DFT results

Q: What does WC give for the (001) face of ordered Sn0.75Ge0.25 in C2/c (film thickness 6.0 Å)?
A: The work function is 4.32 eV.

Q: What does WC give for the (311) surface of Mg in Fm-3m (9.5 Å film)?
A: The work function is 3.70 eV.
Experiment gives Mg (P63/mmc) a work function of 3.7 eV (photoelectric).

Task: estimate the PBE+U result for a sheet of CuSnO2 in P4mm (4 layers) (remark: doubtful).
Answer: work function 4.89 eV

Task: estimate the DFT-PBE result for the (10-10) face of molybdenum phosphide in P6_3/mmc (film thickness 14.0 Å).
Answer: work function 4.77 eV

Q: What does DFT-PBEsol give for the (10-10) face of Hf2TiC3 in P-3m1 (film thickness 5.5 Å)?
A: The work function is 3.77 eV.

Task: estimate the WC result for the (11-20) face of CoAg in R-3m (film thickness 6.8 Å).
Answer: work function 4.08 eV

Task: estimate the DFT-PBEsol result for the (100) surface of TaNb3N4 in Imm2 (4.4 Å film).
Answer: work function 4.07 eV

Task: estimate the DFT-PBE result for the (110) face of MoGeSi in I4mm (film thickness 4.6 Å).
Answer: work function 4.24 eV